Simulation summary

* 2H-ScCuO2 in P63/mmc: M06-2X (remark: doubtful: the step to a band edge, which was taken from another method's bands, may not hold here) calculated band gap 6.99 eV [experiment: ScCuO2 (phase not stated): optical gap 3.3 eV]
* La3In4Ge2 in C2/m, (001) biaxial strain, ε = -3%: PBEsol calculated band gap 0.00 eV
* Ta2V3W in R-3m, (11-20) biaxial strain, ε = -2%: HSE06 calculated band gap 0.00 eV
* Ba2SrCaP2O in Immm: TPSS calculated band gap 0.49 eV
* PtIn2SnO6 in R3, in the unit cell of NiIn2SnO6: HSE12 calculated band gap 0.00 eV
* AlRuO3 in Pm-3m: PBEsol calculated band gap 0.00 eV
* FeCu2Ga3 in P4/mmm: r2SCAN calculated band gap 0.00 eV
* CSe2 in Pnma: HSE06+D3 calculated band gap 3.23 eV
* Nb7Cr in I4/mmm: HSE12s calculated band gap 0.00 eV
* rhombohedral BiAlO3 in R3c, +2.4% uniaxial strain along [11-20]: MS2 calculated band gap 2.96 eV
* NaGaTe2 in P-4m2, -1% biaxial strain in the (001) plane: HSE06 calculated band gap 1.14 eV
* La4O3 in I4/mmm, (001) biaxial strain, ε = +1%: HSEsol calculated band gap 0.00 eV